| Crystal | Space group | Functional | Shear modulus [GPa] | Young's modulus [GPa] |
|---|---|---|---|---|
| orthorhombic Ba1 Mn2 O5 Sr1 | Pbam, #55 | r²SCAN+U | 76 | 189 |
| rhombohedral C1 Sc2 Se1 | R-3m, #166 | r²SCAN | 87 | 211 |